First-principles data

Task: estimate the r²SCAN+rVV10 result for zinc-blende lithium iodide (space group F-43m).
Answer: formation energy -1.36 eV/atom
In experiments on LiI (NaCl type, Fm-3m), the formation enthalpy is -64.6 kcal/mol (298 K).

Q: What does r2SCAN give for Cu2Li21Nb3Te4 (space group P4/nmm) (treated as non-magnetic)?
A: The formation energy is -0.44 eV/atom.

Q: What does r2SCAN give for Ca2SnO4 (space group Pbam)?
A: The formation energy is -2.73 eV/atom.

Task: estimate the optB86b-vdW result for Al2As2MgS2Se2 (space group P-3m1).
Answer: formation energy -0.87 eV/atom

Task: estimate the r2SCAN result for B2NaO6Ta (space group R-3c).
Answer: formation energy -2.73 eV/atom

Task: estimate the r²SCAN+D4 result for Zn3Te2I2 (space group Pmc21).
Answer: formation energy -0.61 eV/atom

Q: What does r2SCAN give for orthorhombic manganese phosphide (space group Pnma)?
A: The formation energy is -0.56 eV/atom.
Experiment gives MnP (Pnma) a formation enthalpy of -113 kJ/mol.

Task: estimate the r2SCAN result for CaCs3F5 (space group Immm).
Answer: formation energy -3.33 eV/atom

Q: What does rev-vdW-DF2 give for Cl2Cs3 (space group R-3m)?
A: The formation energy is -1.68 eV/atom.

Q: What does r2SCAN give for LuIr3Si2 (space group P6/mmm)?
A: The formation energy is -0.94 eV/atom.

Q: What does r2SCAN give for H6PtSr2 (space group Fm-3m)?
A: The formation energy is -0.53 eV/atom.

Q: What does HSE06+D3 give for HgPbS2 (space group C2)?
A: The formation energy is -0.36 eV/atom.

Q: What does r²SCAN+rVV10 give for O3PbRa (space group Pm-3m)?
A: The formation energy is -1.93 eV/atom.

Task: estimate the r²SCAN+rVV10 result for Li4RbSb4 (space group Immm).
Answer: formation energy -0.47 eV/atom

Task: estimate the r2SCAN result for Li2ZrF6 (space group C2/c).
Answer: formation energy -3.69 eV/atom

Q: What does r2SCAN give for ClNO4Si3 (space group Cm)?
A: The formation energy is -2.44 eV/atom.

Q: What does r2SCAN give for H3Ni2Ta2 (space group P-4m2)?
A: The formation energy is -0.13 eV/atom.

Q: What does HSE06 give for BN2NaZn (space group I-4m2)?
A: The formation energy is -0.32 eV/atom.

Q: What does r2SCAN give for Mg2InB3 (space group P-3m1)?
A: The formation energy is -0.14 eV/atom.

Task: estimate the HSE06 result for chalcopyrite copper gallium sulfide (space group I-42d).
Answer: formation energy -0.73 eV/atom

Task: estimate the r²SCAN+rVV10 result for BiF4Pb2 (space group R3m).
Answer: formation energy -2.17 eV/atom

Task: estimate the HSE06 result for pyrite-type silicon diphosphide (space group Pa-3).
Answer: formation energy -0.15 eV/atom

Task: estimate the r2SCAN result for CrGeNaS4 (space group Pm).
Answer: formation energy -0.87 eV/atom

Q: What does r2SCAN give for SrHg2Ge2 (space group I4/mmm)?
A: The formation energy is -0.28 eV/atom.

Q: What does r2SCAN give for Ca2MgPd2 (space group Immm)?
A: The formation energy is -0.66 eV/atom.

Task: estimate the r²SCAN+rVV10 result for Al2BaI6Te (space group P1).
Answer: formation energy -1.10 eV/atom

Q: What does r2SCAN give for O8Pt3Zn2 (space group C2/m)?
A: The formation energy is -0.91 eV/atom.

Q: What does r²SCAN+rVV10 give for PSY (space group P21/m)?
A: The formation energy is -1.82 eV/atom.

Q: What does r²SCAN+rVV10 give for Ag2Se (space group R-3m)?
A: The formation energy is 0.12 eV/atom.
In experiments on Ag2Se (P212121), the formation enthalpy is -9 kcal/mol (298 K).

Q: What does r2SCAN give for MgSnO3 (magnesium metastannate) (space group Pna21)?
A: The formation energy is -2.28 eV/atom.

Q: What does r2SCAN give for Pd3SrTl2 (space group P6mm)?
A: The formation energy is -0.48 eV/atom.

Q: What does r2SCAN give for tetragonal lanthanum fluoride selenide?
A: The formation energy is -3.34 eV/atom.